Calculated properties

According to HSE06, interstitial H near the interface of Al2O3 on Si(001) (0.2 Å into the Si from interface 2, the lower (001) face of Si against Al2O3, bonded to 1 O at charge +1, bonded to 1 Si at charge -1) (remark: one site in one model) has a net spin magnetic moment in charge state 0 of 1 μ_B, a length of the shortest bond formed by the H atom, with Si, charge state 0 of 1.488 angstrom, an IAO atomic charge of H for the defect in charge state 0 of -0.14 e and a Hirshfeld spin population of the most spin-polarized atom, Si, charge state 0 of 0.45 μ_B. According to ωB97M-V/SMD//B3LYP-D4 with no outer waters, aqueous-phase [Sn(C5H7O2)(OH)3(H2O)] (distorted octahedral, singlet, ligand bound by 2 carbonyl O; ligand, in any protonation state: acetylacetonate) has an IAO-derived charge on the tin atom of 1.96 e, an intrinsic atomic orbital charge on the acetylacetonate ligand of -0.41 e, a total IAO partial charge of the H₂O ligand of 0.17 e, an average net charge per OH⁻ ligand from IAO population analysis of -0.57 e and a max q_IAO(H) of 0.439 e. According to r2SCAN+rVV10, polar orthorhombic (Pca21) ZrO2 with Sr on 3.12% of the cation sites and compensating vacancies on 1.56% of the O sites ((001) film at 0% biaxial strain, one quasi-random Zr31SrO63 cell) has an average volume per cation of 34.15 Å3, an average anion off-centring along the polar direction, relative to the fluorite sites of 0.282 angstrom and an average in-plane normal stress, (σ_1 + σ_2)/2, tension positive of 0.0 GPa. At the r2SCAN level, substitutional Sn on the Al site (Sn_{Al}) in wurtzite aluminum nitride (in its lowest form at each charge) (remark: not checked against measurements) shows a lowest principal value of the defect elastic dipole, q = +1, Fermi energy at the valence-band maximum (expansion positive) of 6.9 eV, an intermediate principal double-force moment of the defect (elastic dipole, positive = expansive), charge +1, Fermi level at the top of the valence band of 6.9 eV and a largest principal value of the elastic dipole tensor in charge state +1 with the Fermi level at the VBM (positive for lattice expansion) of 16.1 eV.